formula	symmetry	system	method	result
tetragonal Ca2Sc2Sb2P	I4/mmm	-	HSE	density of states within about 0.2 eV of the Fermi level 0.525 states/eV per atom
hexagonal ScPd6Sn2	P-62m	(10-10) slab, thickness t = 12.9 Å	SCAN+rVV10	density of states within about 0.2 eV of the Fermi level 0.368 states/eV per atom
orthorhombic ScPt2Si	Cmcm	-	r2SCAN-L	density of states within about 0.2 eV of the Fermi level 0.289 states/eV per atom
orthorhombic VPt5Ni6	Immm	(001) slab, thickness t = 16.9 Å	HISS	density of states within about 0.2 eV of the Fermi level 0.680 states/eV per atom
orthorhombic PdAg2	Pnma	(001) slab, thickness t = 13.6 Å	optB88-vdW	density of states within about 0.2 eV of the Fermi level 0.348 states/eV per atom
tetragonal SrAu2ZnSn	I-4m2	(100) slab, thickness t = 11.0 Å	SG4	density of states within about 0.2 eV of the Fermi level 0.465 states/eV per atom
MgZr2Au3	-	(101) film, thickness ≈ 12 Å, indexed as {301} in the underlying tetragonal cell, Ag substituted for the outermost Au	vdW-DF-C09	density of states within about 0.2 eV of the Fermi level 0.770 states/eV per atom
FeIrB	Fdd2	(100) surface, 8.4 Å film	HSE	density of states within about 0.2 eV of the Fermi level 0.234 states/eV per atom; spin polarisation near the Fermi level 3.64 %; largest spin moment on one atom 3.265 μB
BaMoSbO6	P312	(11-20) surface, 8.1 Å film	GGA-PBEsol	density of states within about 0.2 eV of the Fermi level 0.210 states/eV per atom
tetragonal Rh4Pt5Zn	P4/mmm	(101) slab, thickness t = 8.1 Å	GGA-PBEsol	density of states within about 0.2 eV of the Fermi level 1.565 states/eV per atom
NbPd	P4/mmm	-	SCAN+rVV10	density of states within about 0.2 eV of the Fermi level 0.765 states/eV per atom; mean Fermi velocity 5.339 10⁵ m/s
tetragonal SrMg2AuGa	I4mm	(100) slab, thickness t = 6.6 Å	r²SCAN	density of states within about 0.2 eV of the Fermi level 0.581 states/eV per atom